DFT results

Crystal	Case	Theory	Result
transition state in the aqueous cleavage of the Si-C bond of Si(OSiH3)2(OH)-CH3 (a cluster model of a low-k organosilicate) by H3PO4	3 further explicit waters, etchant at 1 mol/L, direct path with no adduct; at this point: Si-O forms, Si-C breaks and 3 H transfers	B3LYP-D4/C-PCM	Si-C distance (bond to the leaving group) 2.046 Å; magnitude of the imaginary frequency 1221 cm-1; Si-O distance (forming bond) 1.796 Å; angle between the forming bond and the bond to the leaving group 86 degrees
the fourth transition state in the aqueous cleavage of the Si-C bond of SiF3-CH2SiH3 (a cluster model of SiC or SiCO) by NH2O⁻	3 further explicit waters, etchant at 1 mol/L, associative path; at this point: H transfer	B3LYP-D4/C-PCM	Si-C distance (bond to the leaving group) 1.933 Å; magnitude of the imaginary frequency 156 cm-1
second transition state in the aqueous cleavage of the Si-C bond of Si(OH)3-CH3 (a cluster model of a low-k organosilicate) by F⁻	no further explicit waters, etchant at 1 mol/L, associative path; at this point: Si-C breaks and H transfer	B3LYP-D4/C-PCM	Si-C distance (bond to the leaving group) 2.707 Å; magnitude of the imaginary frequency 663 cm-1
reactant complex of the gas-phase reaction Ru(cyclo[CHCHCHCHN])(EtCp) + Si(NH2)4 → Ru(cyclo[CHCHCHCHN])(NH2) + Si(NH2)3(cyclo[C(CH2CH3)CHCHCHCH])	singlet; second reactant: a molecular model of an amino group; surface modeled: silicon nitride	ωB97X-D3(BJ)	Si-C distance (bond that the reaction forms) 5.44 Å; Si-C Mayer bond order (bond that the reaction forms) 0.00
an intermediate of the gas-phase ligand exchange Rh(CH2CHCH2)(CO)2 + SiCl(CH3)3 → RhCl(CO)2 + Si(CH2CHCH2)(CH3)3	singlet, whose only reacting bonds are the old Rh-C and the new Rh-Cl	ωB97X-D3(BJ)	Si-C distance (bond that the reaction forms) 3.25 Å; Si-C Mayer bond order (bond that the reaction forms) 0.08
the transition state of the gas-phase ligand exchange Pt(CH3)2(cod) + SiH2I2 → Pt(CH3)(cod)I + SiH2ICH3	singlet path, step 2 of 2; cod: 1,5-cyclooctadiene	ωB97X-D3(BJ)	Si-C distance (bond that the reaction forms) 2.05 Å; Si-C Mayer bond order (bond that the reaction forms) 0.82